Simulation summary

Calculations on Na at the Al position in ordered In0.75Al0.25As in No. 215 (ordered phase of the alloy) with DD-RSH-CAM yield a distance between Na and its nearest neighbor As in the 0 charge state of 2.78 Å, a magnitude of the Na displacement from its lattice site for defect charge 0 of 0.57 Å, a distance between Na and its nearest neighbor As in the -1 charge state of 2.72 Å, a magnitude of the Na displacement from its lattice site for defect charge -1 of 0.53 Å, a distance between Na and its nearest neighbor As in the -2 charge state of 2.66 Å and a magnitude of the Na displacement from its lattice site for defect charge -2 of 0.03 Å.

Calculations on Na at the Al position in CuAu-ordered Ga0.5Al0.5As in No. 115 (ordered phase of the alloy) with DD-RSH-CAM (remark: this charge state isn't settled) yield a distance between Na and its nearest neighbor As in the +1 charge state of 2.71 Å, a magnitude of the Na displacement from its lattice site for defect charge +1 of 0.39 Å, a distance between Na and its nearest neighbor As in the 0 charge state of 2.68 Å, a magnitude of the Na displacement from its lattice site for defect charge 0 of 0.30 Å, a distance between Na and its nearest neighbor As in the -1 charge state of 2.64 Å and a magnitude of the Na displacement from its lattice site for defect charge -1 of 0.30 Å.